At the r2SCAN+rVV10 level, C10H8Cl2I2N2Pt [C2/c] shows a formation energy per atom of -0.06 eV/atom.
According to r2SCAN+rVV10, PdAl$_2$Cl$_8$ [P2$_1$/c, No. 14] has a formation energy per atom of -1.50 eV/atom.
At the r²SCAN level, CeNi$_3$In$_6$ [Pmmn, No. 59] shows a formation energy per atom of -0.35 eV/atom.
At the r2SCAN+rVV10 level, C$_{18}$H$_{22}$MgO$_{14}$ [P-1, No. 2] shows a formation energy per atom of -0.69 eV/atom.
At the r²SCAN level, Ba$_6$PtZn [P-31c, No. 163] shows a formation energy per atom of -0.31 eV/atom.
At the r²SCAN level, Hf2GaAl6 [C2/m] shows a formation energy per atom of -0.29 eV/atom.
According to r²SCAN, Nb$_3$Fe$_2$ [P4/mmm, No. 123] has a formation energy per atom of 0.07 eV/atom.
At the r²SCAN level, ScRu$_3$Al$_2$ [Cmmm, No. 65] shows a formation energy per atom of -0.65 eV/atom.
At the r2SCAN+rVV10 level, CsCuPaTe$_4$ [P2$_1$/m, No. 11] shows a formation energy per atom of -0.87 eV/atom.
According to r²SCAN, AcZnSbO$_5$ [C2/c, No. 15] has a formation energy per atom of -2.35 eV/atom.
According to r²SCAN, LaYInAl [F-43m, No. 216] has a formation energy per atom of -0.50 eV/atom.
According to r²SCAN, Sr$_2$Pd$_7$ [R-3m, No. 166] has a formation energy per atom of -0.49 eV/atom.
At the r²SCAN level, La$_3$Mg [C2/m, No. 12] shows a formation energy per atom of -0.03 eV/atom.
According to r²SCAN, MnPd$_6$Ga$_5$ [Cmmm, No. 65] has a formation energy per atom of -0.57 eV/atom.
According to r²SCAN, SrRhCuH$_6$ [P312, No. 149] has a formation energy per atom of -0.35 eV/atom.
According to r2SCAN+rVV10, KPbLaBr$_6$ [P-31c, No. 163] has a formation energy per atom of -1.76 eV/atom.
At the r²SCAN level, Tl3F4 [R-3m] shows a formation energy per atom of -1.90 eV/atom.
According to r²SCAN, Fe$_8$Ge [I4/mmm, No. 139] has a formation energy per atom of 0.04 eV/atom.
At the r²SCAN level, FrY$_2$F$_7$ [Cmmm, No. 65] shows a formation energy per atom of -4.18 eV/atom.
At the r2SCAN+rVV10 level, CsHgAsS3 [P21/c] shows a formation energy per atom of -0.64 eV/atom.
At the r²SCAN level, Cu3ZnF8 [P1] shows a formation energy per atom of -1.95 eV/atom.
According to r²SCAN, Li$_2$Tl$_2$MgF$_6$ [R-3m, No. 166] has a formation energy per atom of -2.83 eV/atom.
At the r²SCAN level, Cr$_2$Pd$_6$Au [Fmmm, No. 69] shows a formation energy per atom of -0.14 eV/atom.
At the r²SCAN level, RbCdAlF$_6$ [Imma, No. 74] shows a formation energy per atom of -3.26 eV/atom.
At the r²SCAN level, Mg$_8$Ir$_2$Sn [Immm, No. 71] shows a formation energy per atom of -0.28 eV/atom.
According to r²SCAN, Mg$_3$Ag$_2$Au$_4$ [C2/c, No. 15] has a formation energy per atom of -0.38 eV/atom.
At the r2SCAN+rVV10 level, MnGeOSe [P4/nmm, No. 129] shows a formation energy per atom of -0.73 eV/atom.
At the r2SCAN+U+rVV10 level, PdCrBr6 [C2/m] shows a formation energy per atom of -0.57 eV/atom.
At the r²SCAN level, Sc$_5$Rh$_2$PdIn$_2$ [P4/mbm, No. 127] shows a formation energy per atom of -0.74 eV/atom.
At the r²SCAN level, BaPd(PO$_4$)$_2$ [C2/m, No. 12] shows a formation energy per atom of -2.17 eV/atom.
According to r²SCAN, ZrNb$_2$Ir [F-43m, No. 216] has a formation energy per atom of -0.42 eV/atom.
According to r2SCAN+rVV10, Cs$_6$Br$_2$Cl$_3$F [C2/m, No. 12] has a formation energy per atom of -2.27 eV/atom.